| crystal | space group | case | method | remark | result |
|---|---|---|---|---|---|
| InY₃N | Pm3̄m | (001) biaxial strain, ε = +2.25% | PET-OMat-S (machine-learned potential) | without LO-TO splitting | ω_max(Γ) 417 cm⁻¹ |
| MoHf₂Ta₂P₅ | P6̄m2 | - | r2SCAN meta-GGA | - | volume 16.4 A^3/atom |
| In₂Pd₃Ge | P6/mmm | - | DFT (PBEsol) | - | volume 19.2 A^3/atom |
| GaPd₅ | P6̄2m | - | DFT (PBEsol) | - | lowest optical phonon frequency at Γ (imaginary shown as negative) 87.02 cm⁻¹; phonon resistivity ρph perpendicular to c at room temperature 12.44 μΩ·cm; phonon-induced electrical resistivity in the c direction at room temperature 19.33 μΩ·cm; electron-phonon coupling strength λ 0.232; electron mean free path λ (300 K) 10.07 nm |
| SrCaAgBi | F-43m | - | r2SCAN meta-GGA | - | aggregate compressional wave velocity VP 3.283 km s⁻¹; polycrystalline transverse sound velocity 1.877 km s⁻¹; θD from elastic constants 199.6 K |
| Hg₃SeTe₂ | Pmm2 | - | DFT (PBEsol) | - | formation energy -0.16 eV atom⁻¹ |
| GaAgTe₂ | I4̄2d | uniaxially strained by -0.75% along [110] | DFT (PBEsol) | - | lowest optical phonon frequency at Γ (imaginary shown as negative) 31.06 cm⁻¹ |
| NiAu3 | P4/mmm | - | HSE06 hybrid DFT | - | volume 15.7 A^3/atom |